[HSE06] IGZO (InGaZnO4) [P2/m, #10], Zn–Sn defect pair (Zn_Ga–Sn_In), cation-ordered structure, lowest-energy configuration for each charge state (remark: not checked against measurements): relaxation volume of the defect with charge 0 = 1.6 Å3, slope of the defect formation energy versus biaxial strain in the (001) plane (tensile positive) for charge state 0 = 27 meV/%, formation energy change per unit tensile strain under [100] uniaxial stress, defect charge 0 = 18 meV/%
[HSE06] sapphire (alumina), W substituting for Al (W_Al), lowest-energy configuration for each charge state (remark: not checked against measurements): relaxation volume for q = +2, E_F at the VBM = 9.4 Å3, relaxation volume in charge state +2 with the Fermi level at the conduction band minimum = 25.8 Å3
[r²SCAN] m-hafnium oxide, F–Si defect pair (F_i–Si_Hf), lowest-energy configuration for each charge state (remark: not checked against measurements): relaxation volume for q = -1, E_F at the VBM = 17.3 Å3, relaxation volume in charge state -1 with the Fermi level at the conduction band minimum = 16.4 Å3, gradient of formation energy against tensile biaxial strain, (001) plane, charge -1, p-type limit (E_F at VBM) = -147 meV/%, first derivative of the defect formation energy with respect to tensile strain, [100] uniaxial stress, q = -1, Fermi level pinned at the top of the valence band = -136 meV/%
[r²SCAN] aluminum nitride (AlN), Na substituting for Al (Na_Al), lowest-energy configuration for each charge state (remark: not checked against measurements): relaxation volume for q = -2, E_F at the VBM = 10.0 Å3, relaxation volume in charge state -2 with the Fermi level at the conduction band minimum = -3.5 Å3, gradient of formation energy against tensile biaxial strain, (001) plane, charge -2, p-type limit (E_F at VBM) = -446 meV/%, first derivative of the defect formation energy with respect to tensile strain, [100] uniaxial stress, q = -2, Fermi level pinned at the top of the valence band = -159 meV/%
[HSE06] CuAu-I ordered InGaAs2 [P-4m2], vacancy of As next to a vacancy of In, an ordered alloy, in its lowest form at each charge (remark: not checked against measurements): relaxation volume of the defect with charge 0 = -5.8 Å3, slope of the defect formation energy versus biaxial strain in the (001) plane (tensile positive) for charge state 0 = 39 meV/%, strain coefficient of the formation energy (tension positive) for uniaxial loading along [100] of the tetragonal cell with free lateral relaxation, most negative or least positive over orientations, charge 0 = -19 meV/%, upper limit over orientations of the formation energy vs. tensile strain slope, [100] uniaxial stress in the tetragonal setting, charge 0 = 58 meV/%
[r²SCAN] monoclinic zirconia [P2_1/c, #14], H–Cl defect pair (H_i–Cl_O), lowest-energy configuration for each charge state (remark: not checked against measurements): relaxation volume for q = +2, E_F at the VBM = 2.2 Å3, relaxation volume in charge state +2 with the Fermi level at the conduction band minimum = 2.5 Å3, gradient of formation energy against tensile biaxial strain, (001) plane, charge +2, p-type limit (E_F at VBM) = -226 meV/%, first derivative of the defect formation energy with respect to tensile strain, [100] uniaxial stress, q = +2, Fermi level pinned at the top of the valence band = 54 meV/%
[DD-r2SCAN] diamond-cubic Ge [Fd-3m], interstitial F next to interstitial F, in its lowest form at each charge: relaxation volume of the defect with charge 0 = 17.4 Å3, minimum dE_f/dε over defect orientations for biaxial tensile strain in the (001) plane, charge state 0 = -194 meV/%, (dE_f/dε_∥)_max over orientations, (001) biaxial strain, tension positive, q = 0 = -60 meV/%, minimum ∂E_form/∂ε over orientations, uniaxial tension along [110] with lateral relaxation, charge state 0 = -179 meV/%, highest slope of formation energy vs. tensile strain among defect orientations, uniaxial stress along [110], charge 0 = -7 meV/%
[r2SCAN (VASP)] silicon carbide (SiC) [P6_3mc, #186], germanium substituting for silicon at a (0001) quadruple Shockley-type stacking fault, (4,4) in Zhdanov notation,, 4H polytype, Zhdanov stacking sequence running towards the silicon face, in the 0 charge state: V_rel (far from the fault) = 3.0 Å3